First-principles data

crystal  symmetry  method  E_VBM − E_VBM(opposite spin) [eV]  spin splitting between the conduction band edges [eV]
MgMnV4O12 (magnesium manganese vanadium oxide)  No. 5  r²SCAN+U  1.39  0.04
RbTlNiCl6 (rubidium thallium nickel chloride)  No. 149  r²SCAN+U+rVV10  0.24  0.04
K2AcPu3O12 (potassium actinium plutonium oxide)  No. 12  r²SCAN+U  0.61  0.17
KLiNpBr5 (potassium lithium neptunium bromide)  No. 15  r²SCAN+U  1.49  0.83
AgPuF5  C2/c  r²SCAN+U  0.06  1.08
V5Se2S6  No. 12  r2SCAN meta-GGA  0.32  0.16
Np3Se5 (neptunium selenide)  No. 62  r2SCAN meta-GGA  0.52  0.77
RbMnCrF6  P312  r²SCAN+U  2.98  0.91